First-principles data

DFT (r2SCAN) gives cubic Al [Fm$\bar{3}$m, no. 225] (under uniaxial tension along [221], all other stress components relaxed) a minimum Al–Al distance at maximum stress among atoms that are neighbors in the unstrained crystal of 2.76 angstrom and a longest Al–Al bond length at peak stress (bonds as defined in the unstrained crystal) of 3.18 angstrom.